First-principles data

- 1T-TiTe2, atomically thin sheet, 1 layer thick: rev-vdW-DF2 density of states N(E) averaged over approximately EF ± 0.2 eV 0.499 states/eV per atom
- Cu4PtCo (10-10) surface [P-3m1], film 6.7 angstroms in thickness: optPBE-vdW density of states N(E) averaged over approximately EF ± 0.2 eV 0.724 states/eV per atom, DOS spin polarization near EF -40.57 %, maximum site-projected spin moment 1.663 μB
- AlMn4C2As (11-20) surface [P-6m2], film 4.4 angstroms in thickness: r2SCAN (remark: doubtful: the cells may be in different spin or electronic states, so their differences needn't come from the stated change) density of states N(E) averaged over approximately EF ± 0.2 eV 0.430 states/eV per atom, DOS spin polarization near EF -19.12 %, maximum site-projected spin moment 2.981 μB
- AlTaB (100) surface [Cmcm], film 4.9 angstroms in thickness: HISS density of states N(E) averaged over approximately EF ± 0.2 eV 0.535 states/eV per atom
- NiZrSi (001) surface [P4/nmm], film 12.7 angstroms in thickness: HSE06 density of states N(E) averaged over approximately EF ± 0.2 eV 0.275 states/eV per atom
- Ti2WGe2 [P4/mbm], (100) surface, 13.2 Å film: PBEsol density of states N(E) averaged over approximately EF ± 0.2 eV 0.642 states/eV per atom
- SnHoMg [I4/mmm]: PBEsol (remark: doubtful) density of states N(E) averaged over approximately EF ± 0.2 eV 2.336 states/eV per atom
- GaCu2NiSc4 (11-20) surface [R-3m], film 6.8 angstroms in thickness: r2SCAN+rVV10 density of states N(E) averaged over approximately EF ± 0.2 eV 0.770 states/eV per atom